When Y2OSeF2 (R-3m) is calculated with RS-DDH+SOC, the calculated energy gap is 4.1 eV.